First-principles data

Task: estimate the DFT (LDA) result for molybdenum vanadium sulfide (Mo3VS8) (No. 187) (-4.5% equibiaxial strain in (0001)).
Answer: net moment 0.00 μB/atom

Experiment gives unstrained GaAs (F-43m) a band gap of 1.43 eV (bulk).
Task: estimate the DFT-PBE result for cubic gallium arsenide (-1% [001] uniaxial strain) (remark: doubtful: the gap is so narrow that the bands may be crossed or inverted).
Answer: calculated band gap 0.12 eV

Q: What does LAK give for gallium aluminum phosphide (Ga4AlP5) (No. 160) (+6.75% shear deformation between [11-20] and [1-100])?
A: The calculated smallest direct gap is 2.287 eV.

Q: What does DFT (LDA) give for BaSrHf2O6 (Fm-3m)?
A: The shear modulus (Hill average) is 110.6 GPa, the Young's modulus (Hill average) is 276.3 GPa, the Poisson's ratio (Hill average) is 0.249, the longitudinal speed of sound in a polycrystal is 6.358 km/s, the transverse speed of sound in a polycrystal is 3.674 km/s and the elastic Debye temperature is 506.9 K.

Q: What does r2SCANh give for scandium aluminum indium nitride (Sc3Al2InN6) (No. 157) (fixed Ga3Al2InN6 cell)?
A: The calculated band gap is 4.12 eV.

Task: estimate the DFT-HSE06 result for a sheet of La2OSe2.
Answer: electron affinity 4.23 eV

Q: What does DFT-PBE give for a sheet of NbMo2S3Se3?
A: The density of states within about 0.2 eV of the Fermi level is 0.413 states/eV per atom.

Q: What does PW91 give for magnesium zinc tin oxide (MgZnSn2O6) (No. 8) (remark: doubtful)?
A: The hole mass (harmonic mean over directions) is 6.748 m_e.

Q: What does DFT-PBE give for 4H-Ge (P63/mmc) (+3.6% shear strain between [1-100] and [11-20])?
A: The lowest optical phonon at the zone centre (negative if imaginary) is 46.19 cm⁻¹.

Q: What does MACE-MPA-0 (machine-learned potential) give for Cs2CuF4 (I4/mmm)?
A: The volume is 20.0 Å³/atom.

Q: What does PET-OMat-S (machine-learned potential) give for the Mn-Fe-Pt-Pd compound MnFe4Pt2Pd3 (No. 6)?
A: The energy of formation is -0.16 eV/atom.

Q: What does bond-order (force field) give for zinc telluride (No. 181) (+2.25% equibiaxial strain in (0001)) (remark: doubtful: it relaxed to a cell whose proportions differ from the given one's by over 8%)?
A: The lowest optical phonon at the zone centre (negative if imaginary) is 42.65 cm⁻¹.

Task: estimate the DFT-PBE result for yttrium scandium indium nitride (YSc2InN4) (No. 10).
Answer: hole mass (harmonic mean over directions) 0.405 m_e, shear modulus (Hill average) 115.9 GPa, Young's modulus (Hill average) 285.0 GPa, Poisson's ratio (Hill average) 0.229 and longitudinal speed of sound in a polycrystal 7.605 km/s

Q: What does DFT-PBE give for Ge3Si11 (No. 44) (at 1.5 gigapascals)?
A: The mean electron mass is 0.29 m_e.

Task: estimate the DFT-PBEsol result for scandium tantalate (No. 15).
Answer: mean distance from the Sc site to its 8 nearest neighbours 2.230 Å

Q: What does LDA+U give for barium strontium zirconium oxide (BaSr2Zr3O9) (No. 164) (remark: doubtful)?
A: The hole mass (harmonic mean over directions) is 1.206 m_e.